Q: What does a learned potential give for amorphous Se65Sb23As12 (remark: the network and its density may be an artifact of the potential)?
A: The mean coordination number (MCN) is 2.474.

Task: estimate the r2SCAN+rVV10 result for AsCl4Hg3InS in P6_3mc.
Answer: principal EFG component Vzz at the Hg site -68.4 ×10²¹ V/m², asymmetry parameter of the electric field gradient at Hg 0.09, magnitude of CQ(Hg) 640 MHz and highest-frequency Hg NQR line 321 MHz